Computed values

compound, symmetry, system, method, result
MgHfIrGa, F-43m, -, DFT-r2SCAN, N(E) within ~0.2 eV of EF 0.392 states/eV per atom; ⟨vF⟩ 4.716 10⁵ m/s
CaLaN4, C2, -, DFT-PBEsol, "N(E) within ~0.2 eV of EF 0.474 states/eV per atom; Hill-averaged shear modulus GH 37.12 GPa; E_VRH 97.16 GPa; polarization-averaged intraband plasma energy 4.886 eV; bulk resistivity × MFP, directional mean 11.40 10⁻¹⁶ Ω m²; ν (Hill average) 0.309"
Nb2CSb, P6_3/mmc, fixed Hf2CSb cell, AM05, N(E) within ~0.2 eV of EF 0.698 states/eV per atom
Sc3Zn2Ga, P-3m1, +0.8% isotropic strain within the (0001) plane, BLYP, N(E) within ~0.2 eV of EF 0.840 states/eV per atom
antiperovskite Co3CuN, -, -, PBEsol+SOC, N(E) within ~0.2 eV of EF 1.289 states/eV per atom; largest single-site spin moment (m_max) 1.321 Bohr magnetons; largest orbital moment magnitude on any atom 0.116 Bohr magnetons
Zr2Se3Te, P3m1, -, BEEF-vdW, N(E) within ~0.2 eV of EF 0.220 states/eV per atom
Rh6SnSb, Fm-3m, -, mBEEF, N(E) within ~0.2 eV of EF 0.678 states/eV per atom
Ta4Al3, P6/mmm, -, r2SCAN+SOC, N(E) within ~0.2 eV of EF 0.709 states/eV per atom